Computed values

Q: What does r2SCAN molecular dynamics give for the recoil ejection of Cl from the surface of aminated monoclinic HfO2(001), with 3.8 bridging NH2 and 3.8 bridging OH per nm², then modified (added HCl: 0.9 per nm²) (Cl coordinated to 1 Hf of the surface and sitting 0.25 Å below the top atom, one run after a 6.103 eV kick straight out along the normal, lateral cell area 1.06 nm², 0 K)?
A: The upward displacement of the Cl atom at 8.8 fs is 0.50 Å, the upward displacement of the Cl atom at 19.3 fs is 1.07 Å, the upward displacement of the Cl atom at 28.3 fs is 1.52 Å, the upward displacement of the Cl atom at 38.8 fs is 2.02 Å and the upward displacement of the Cl atom at 50.8 fs is 2.56 Å.

Task: estimate the r2SCAN molecular dynamics result for the recoil ejection of Cl from the surface of hydroxylated α-Al2O3(0001), with 15.3 bridging OH per nm², then modified (added HCl: 0.7 per nm²) (kick along the outward normal to the Cl atom, which has no covalent bonds to the surface and is outermost, 1.37 nm² cell at 0 K, one trajectory after a recoil of 6.084 eV).
Answer: upward displacement of the Cl atom at 10.3 fs 0.58 Å, upward displacement of the Cl atom at 19.3 fs 1.06 Å, upward displacement of the Cl atom at 28.3 fs 1.51 Å, upward displacement of the Cl atom at 38.8 fs 2.00 Å and upward displacement of the Cl atom at 50.8 fs 2.54 Å